Within hybrid DFT (HSE06), Hf₁₅TcO₃₂ (space group P1, #1) is found to have a calculated band-gap energy of 3.7 eV.

Within DFT (r2SCAN), Ca₃GaAs₃ (space group Pnma, #62) is found to have a clamped-ion permittivity ε∞ computed with the r2SCAN functional of 9.46.